First-principles data

Within r²SCAN+rVV10, orthorhombic BiBeCl<sub>5</sub> (space group Pbcm, orthorhombic) is found to have a formation energy of -1.37 eV atom⁻¹.
Within r2SCAN meta-GGA, tetragonal Ba<sub>2</sub>Mn<sub>2</sub>CuGaP<sub>4</sub> (space group P4<sub>2</sub>/nmc, tetragonal) is found to have a formation energy of -0.88 eV atom⁻¹.
Within r²SCAN0, cubic Cs<sub>2</sub>LiLuF<sub>6</sub> (space group Fm-3m, cubic) is found to have a formation energy of -3.64 eV atom⁻¹.
rhombohedral Cs<sub>4</sub>SnTe<sub>3</sub> (space group R3m, rhombohedral) was studied in r²SCAN+rVV10, where its formation energy equals -0.98 eV atom⁻¹.